DFT results

Formula; Space group; Case; Method; Remark; Result
Sc3Ru2Ir; P4/mmm; -; HSE; -; ΔHf -0.90 eV/atom
Zr2Ti3VO2; Imm2; -1.2% uniaxial strain along [010]; MGGAC; -; DOS near EF (about ±0.2 eV) 0.567 states/eV per atom
tetragonal ordered Mg0.2Cd0.8Te; I-4m2, #119; (001)-plane biaxial strain: -1%; optB88-vdW; -; theoretical energy band gap 0.82 eV
Al5As3Sb2; Imm2; -; WC; doubtful: it includes the strain energy of another functional's geometry; ΔHf -0.32 eV/atom
MgCN2; R-3m; +3% uniaxial strain along [0001]; GGA-PBEsol; -; "lowest ω_opt(Γ) (< 0 if imaginary) 244.4 cm^-1; isotropic average of the lattice thermal conductivity tensor at 300 K 23.26 W m-1 K-1; κ_lat ⊥ c at 300 K 20.45 W m-1 K-1; orientation-averaged phonon thermal conductivity at 300 K for isotopically pure material 24.13 W m-1 K-1"
monoclinic InGa4As2N2Sb; Cm, #8; -; DFT-LDA; -; DOS near EF (about ±0.4 eV) 0.098 states/eV per atom
InAl2N3; P-3m1; +1% uniaxial strain along [1-100]; B3LYP; -; theoretical min. direct gap 4.580 eV
Bi3SbSe2Te4; R3m; +1.5% uniaxial strain along [1-100]; rVV10; -; lowest ω_opt(Γ) (< 0 if imaginary) 18.20 cm^-1
hexagonal Ni3Sn; -; -; r²SCAN; -; DOS near EF (about ±0.2 eV) 0.579 states/eV per atom
CaInF6; Fm-3m; -; PET-MAD-S 1.6 (machine-learned potential); -; mean atomic volume 20.0 Å³/atom
tetragonal Hf2IrPtCu2Al2; P-4m2, #115; -; HISS; -; DOS near EF (about ±0.2 eV) 0.385 states/eV per atom
tetragonal SnFBr; P4/nmm, #129; -; PET-OMAD-S (machine-learned potential); -; mean atomic volume 20.8 Å³/atom